First-principles data

Crystal	Space group	System	Method	Remark	Net magnetic moment [μB per atom]
V₆GeSn₅	P3m1	-	HSE	doubtful	0.15
MnRh₄	I4/m	-	r²SCAN	not the ground state	0.65
Mn6InGaC2	Fm-3m	+2% uniaxial strain along [001], other dimensions held	HISS	-	2.41
TiFe₂Co₂Au	Imm2	-	PBEsol+SOC	doubtful	1.07
ZrTiClF5	I4mm	-	vdW-DF-C09	not the ground state	0.25
BaCrNiAs₂	I4̄m2	at 16 gigapascals	vdW-DF-cx	-	0.36
CrRh₄	I4/m	+1% [100] uniaxial strain, lateral dimensions fixed	r²SCAN+rVV10	-	0.34
TaPd2Ni	P4/mmm	-1.2% biaxial strain in the (001) plane	vdW-DF2	-	0.16
CrMn₂Ni	Fm3̄m	+3.6% biaxial strain parallel to (001)	PBEsol+SOC	doubtful	1.03
wurtzite MnTe	P63mc	-	HSE	not the ground state	2.50
TiIrCoAl	F4̄3m	-	WC	-	0.25
MnCoZn₄	P4/mmm	-	HSE	doubtful: the run may have ended in a false, metastable or unconverged electronic or spin state	0.97
MnSi₂	P6₂22	-	r²SCAN+SOC	-	0.33
CoAg₇	I4/mmm	-	r²SCAN	not the ground state	0.24
Cs₂KMoBrF₅	I4mm	-	LDA	-	0.30
IrNi₅	Cmmm	-	HSE	doubtful: the cell isn't fully relaxed	0.91